SrCO3(100) covered by Nb2O5(100) | r²SCAN+rVV10 | work of separation per unit area 1.21 J m-2 | minimum distance across the interface d_min 2.25 angstrom | dipole-induced potential shift at the interface 0.870 eV